First-principles data

Calculations on adsorbed AlCl on the (0001) surface of cobalt (slab area 0.85 × 10⁻¹⁴ cm² per cell) with rev-vdW-DF2 yield a work function (1.2 per nm²) of 5.49 eV, a mean Bader charge per adsorbate (1.2 per nm²) of 0.82 e, a work function (5.9 per nm²) of 5.25 eV, a mean Bader charge per adsorbate (5.9 per nm²) of 0.89 e, a work function (7.1 per nm²) of 5.39 eV and a mean Bader charge per adsorbate (7.1 per nm²) of 0.92 e. With r2SCAN+rVV10, we obtain for the etch step (*Si)GeHF2 + HF(g) + H2O(g) → *SiH + GeHF3(g) + H2O(g) (HF breaking the last Ge-Si back bond, with H2O as the proton's relay) on Si(111) with a monolayer of H (one on each outermost Si atom) (simulation box with 1.15 nm² in-plane area) (remark: its k-points omit Γ, so the gap may be too wide) a highest occupied level of the slab (before the step, relative to vacuum) of -5.51 eV, a lowest unoccupied level of the slab (before the step, relative to vacuum) of -4.08 eV and a highest occupied level of the slab (after the step, with any gaseous product gone, relative to vacuum) of -5.05 eV. Calculations on the elementary step Ir(cyclo[CCHCHCHCH])(COD)* → Ir(COD)* + cyclo[CCHCHCHCH]* over Ir(211) (cod: 1,5-cyclooctadiene) with optB88-vdW//rev-vdW-DF2 (remark: this method puts whole depositions too far uphill) yield a reaction energy (each species adsorbed separately) of -0.25 eV. Calculations on the sulfur–tungsten neutral-atom pair in isolation (lowest state found, E_int/Vnn, with Vnn the nuclear repulsion energy) with scalar-relativistic r2SCAN (remark: not checked against measurements; lacks spin-orbit coupling, which matters here) yield a screening function (0.9 Å apart) of 0.0105, a screening function (1 Å apart) of 0.00728, a screening function (1.1 Å apart) of 0.00509, a screening function (1.2 Å apart) of 0.00352, a screening function (1.3 Å apart) of 0.00230 and a screening function (1.4 Å apart) of 0.00139. With ωB97X-D3(BJ), we obtain for the product complex of the gas-phase ligand exchange Ir(acac)(cod) + BH3 → IrH(cod) + BH2OC(CH3)(CHC(CH3)(O)) (singlet; acac: acetylacetonate, cod: 1,5-cyclooctadiene) a Ir-O distance (bond that the reaction breaks) of 2.87 Å, a Ir-O Mayer bond order (bond that the reaction breaks) of 0.00, a B-H distance (bond that the reaction breaks) of 3.24 Å, a B-H Mayer bond order (bond that the reaction breaks) of 0.00, a Ir-H distance (bond that the reaction forms) of 1.65 Å and a Ir-H Mayer bond order (bond that the reaction forms) of 0.81. Calculations on the reactant complex of the gas-phase reaction CH3CH2OH + Si(NH2)(OSiH3)3 → NH3 + Si(OSiH3)3(OCH2CH3) (singlet; second reactant: a molecular model of an amino group on oxide; surface modeled: silicon oxynitride) with ωB97M-V//ωB97X-D3(BJ) (remark: not checked against measurements) yield an enthalpy at 298 K relative to the separated reactants of -33.2 kJ/mol. Calculations on the silicon–molybdenum neutral-atom pair in isolation (in the lowest electronic state located) with scalar-relativistic r2SCAN yield an energy of the next electron configuration found above the lowest (1.8 Å apart) of 0.12 eV, an energy of the next electron configuration found above the lowest (2 Å apart) of 0.18 eV and an energy of the next electron configuration found above the lowest (2.2 Å apart) of 0.09 eV. With r2SCAN+rVV10, we obtain for the etch step (*O)3Si(SH) + HF(g) → (*O)2SiF(SH) + *OH (HF breaking the Si-O back bond) on α-cristobalite SiO2(101) surface with 4.9 single silanols/nm² (simulation box with 1.63 nm² in-plane area) a length of the new Si-F bond in the product of 1.60 Å and a length of the new O-H bond in the product of 0.96 Å. Calculations on the Ca-C pair (Ca_Al–C_O) in α-aluminum oxide (space group R-3c) (charge +1, C1 symmetry, atom: the defect's C, with 2 O, 2 Al and 1 Ca as neighbours) with r2SCAN yield a single-atom (Einstein) wavenumber (stiffest axis, with all other atoms held) of 873 cm-1, a single-atom (Einstein) wavenumber (middle axis, with all other atoms held) of 748 cm-1 and a single-atom (Einstein) wavenumber (softest axis, with all other atoms held) of 548 cm-1. Calculations on W(C6H6)(CO)3(s) (molecular solid, P21/m, 2 f.u. per primitive cell) with rev-vdW-DF2 (remark: this method missed its lab check on differences between like compounds; probably too high, as the crystal has no thermal expansion or disorder; a very soft mode may overstate the entropy and pressure) yield a sublimation entropy at 298 K and 1 bar of 199 J/(mol K). Calculations on a Si atom (bonded to 3 O at 1.63 to 1.67 Å and 1 Si at 2.49 Å; 1.3 Å from the defect's centre; 4.4 Å into the amorphous SiO2 from the electrode's outer plane) at an O vacancy (3.8 Å into the amorphous SiO2 from the electrode's outer plane) in a stack of sandwich of non-crystalline SiO2 between ruthenium (0001) slabs enriched in oxygen by 1.1 atoms per nm² with r2SCAN ΔSCF (remark: atoms' shifts narrowly missed their lab check; one small model of the interface; the frozen core made Si's shifts 12% too large in test molecules) yield a core-level Si 2p binding-energy shift (relative to the same atom without the defect) of -0.96 eV. Calculations on an O atom (neighbours Ga at 1.84 Å (which has 4 O), Zn at 2.19 Å (4 O), In at 2.26 Å (5 O), In at 2.35 Å (5 O); 2.91 Å from the defect) at an O vacancy (charge 0; the missing O was bonded to 2 In, 1 Ga and 1 Zn; nearest metals Ga at 1.7 Å, In at 2.0 Å, In at 2.2 Å, Zn at 2.2 Å and Zn at 3.1 Å) in amorphous In-Ga-Zn oxide (In:Ga:Zn = 2:1:1) (1 eV broadening, energy scale calibrated to ZnO's measured peak) with r2SCAN with half a core hole (remark: such values missed their lab check; a learned potential made the glass; it may ionize in a larger cell) yield an onset of the O K-edge absorption (where the cross-section reaches 0.25 Mb) of 531.31 eV, a centroid of the O K-edge absorption (over 528 to 548 eV) of 538.35 eV, a peak energy of the O K-edge absorption (1st of 2 peaks) of 534.4 eV and a peak energy of the O K-edge absorption (2nd of 2 peaks) of 539.1 eV. Calculations on Si dangling bond back-bonded to two Si and one O near the HfSiO4/Si(001) interface (0.7 Å into the Si from interface 1, the upper (001) face of Si against HfSiO4, total charge 0, reaction: Si• + H2 → Si-H + H) with HISS (remark: one path at one site in one model; the released atom ends up bonded, not free; the same calculation in HSE06 missed its lab check) yield a forward barrier of 0.85 eV. With one-shot HSE06 on r2SCAN+rVV10 orbitals and geometries, we obtain for a β-Ga2O3 film (C2/m phase, (100) orientation, free-standing, 6 cation layers) (indexed with a = 12.2 Å, b = 3.0 Å, c = 5.8 Å, (2×1) slab, each surface with 4 adsorbed H2O per 35 Å²) (remark: the same calculation in r2SCAN+rVV10 missed its lab check) a surface energy (mean of both faces, relative to the crystal and free H2O at 0 K) of -0.5 J/m2 and an energy change from the bare film (per H2O taken up, negative if favorable) of -0.559 eV. With HSE06 ΔSCF on r2SCAN+rVV10 geometries, we obtain for a surface O atom (bonded to 2 Hf, and to Mo of the adsorbate; 0.2 Å above the adsorbate-free surface's top heavy atom) beside reacted MoF6 (split into F5Mo (on Hf and O) and F (on Hf)) on clean monoclinic HfO2(-111) surface (surface coverage 0.76 nm⁻²) (remark: its lab check passed, but had no case like this; other products may be lower; less sure, as electrons probably drifted into a level that the hole pulls down) a core-level O 1s binding energy (from the vacuum level of the adsorbate-free surface, calibrated to one measured line) of 537.24 eV and a core-level O 1s binding-energy shift (relative to the substrate's own line) of 1.75 eV. With LAK on r2SCAN geometries, we obtain for an In atom (bonded to 5 O; 3.81 Å from the defect) at an O vacancy (charge +2; the missing O was bonded to 3 In; nearest metals In at 2.2 Å, In at 2.4 Å, In at 2.6 Å, In at 3.2 Å and In at 3.6 Å) in amorphous In2O3 (remark: such values missed their lab check, which had only other elements; a learned potential made the glass; the sign means little, as η is near 1) a quadrupole coupling C_Q of ¹¹⁵In of -216 MHz. Calculations on Au adatom on free-standing monolayer h-BN with rev-vdW-DF2 yield a most stable charge with Fermi level in mid gap of 0.00 e. Calculations on a Cl atom (bonded to Si; Cl-Si 2.28 Å; one of 2 alike) of intact adsorbed Si2Cl6 on β-Si3N4(0001) with 6.0 NH2 and 6.0 NH per nm² (coverage 0.67 per nm²) with r2SCAN ΔSCF on r2SCAN+rVV10 geometries (remark: its lab check passed, but had no case like this) yield a core-level Cl 2p3/2 binding energy (from the vacuum level of the adsorbate-free surface, calibrated to one measured line) of 202.32 eV. With ωB97X-D3(BJ), we obtain for the TaI5 + AlH3 → TaHI4 + AlH2I ligand-exchange transition state in the gas phase (step 2 of 2 along the singlet reaction coordinate) a Ta-I distance (bond that the reaction breaks) of 2.90 Å, a Ta-I Mayer bond order (bond that the reaction breaks) of 0.63, a Al-H distance (bond that the reaction breaks) of 1.86 Å, a Al-H Mayer bond order (bond that the reaction breaks) of 0.24, a Ta-H distance (bond that the reaction forms) of 1.78 Å and a Ta-H Mayer bond order (bond that the reaction forms) of 0.65. With r2SCAN + one-dimensional multiphonon theory with HSE06 coupling, we obtain for an In vacancy defect in indium phosphide (InP) (net magnetization 2 μB (q = -1), 1 μB (q = -2)) (remark: the same atoms are lower as another defect; the spin is unsure; the carrier changes its orbital on the way; from an extrapolated curve; other routes probably dominate; such values missed their lab check badly, and real capture can be far faster) a direct multiphonon capture cross-section at 300 K (hole capture at charge -2) of 3.2e-16 cm². With r2SCAN+rVV10, we obtain for AlMe3 adsorbed on fluorinated wurtzite ZnO(10-10), with 11.9 F per nm² (molecular adsorption, coverage 0.75 nm⁻²) (remark: the surface is metastable, as it has a lower form; a bond of the surface opens) a shortest bond from adsorbate C to surface Zn of 1.99 Å, a shortest bond from adsorbate Al to surface F of 1.78 Å and a largest change in Al-C bond length on adsorption of 0.297 Å. With rev-vdW-DF2, we obtain for atomic F adsorbed on Mo/Si-terminated tetragonal MoSi2(110) a zero-point energy change on adsorption of 0.05 eV, a net Bader charge on the adsorbate of -0.65 e, a work function change on adsorption (one adsorbate per 1.25 nm²) of 0.33 eV and a highest harmonic wavenumber of the adsorbate of 504 cm-1. With ωB97M(2)//PBE0-D3(BJ), we obtain for the gas-phase reaction ZnMe(OMe) → ZnHMe + HCHO (remark: not checked against measurements) an activation enthalpy at 298 K (one step) of 158.5 kJ/mol. With CCSD(T)//ωB97X-D3(BJ), we obtain for the gas-phase dissociation Ga(allyl)Me → GaMe + allyl (remark: not checked against measurements) a bond dissociation energy at 0 K of 0.79 eV.